Ni4AgAl5 [P4/mmm], (110) surface, 6.1 Å film by DFT (LDA) -> calculated band gap 0.00 eV
(110)-oriented TaPt$_{2}$ surface [Immm, orthorhombic], 11.4 Å slab by hybrid DFT (HSE06) -> calculated band gap 0.00 eV